{"formula": "Al1 Ga3 N4", "sg": "Cm", "xc": "DFT-r2SCAN", "remark": "doubtful: it includes the strain energy of another functional's geometry", "energy relative to the Pm order with 38% unlike pairs [meV/atom]": 0.622}